{"formula": "FeCoPt2", "sg": "P4/mmm", "xc": "r²SCAN", "formation energy [eV per atom]": -0.3}
{"formula": "Te4SO4", "sg": "P-1", "case": "no spin", "xc": "r2SCAN+rVV10", "formation energy [eV per atom]": -0.7}
{"formula": "RhGa3P2", "sg": "Cm", "xc": "r2SCAN+rVV10", "formation energy [eV per atom]": -0.5}
{"formula": "Sr3Au2O4", "sg": "P4/nmm", "xc": "r²SCAN", "formation energy [eV per atom]": -1.8}
{"formula": "YCu2O4", "sg": "C2/c", "xc": "r²SCAN", "formation energy [eV per atom]": -1.9}
{"formula": "Ni6FeO7", "sg": "P63/mmc", "xc": "r2SCAN+U", "formation energy [eV per atom]": -1.2}
{"formula": "La2NiSnS6", "sg": "Pmn21", "xc": "r2SCAN+rVV10", "formation energy [eV per atom]": -1.5}
{"formula": "PbAu2O5", "sg": "Imma", "xc": "r2SCAN+rVV10", "formation energy [eV per atom]": -0.4}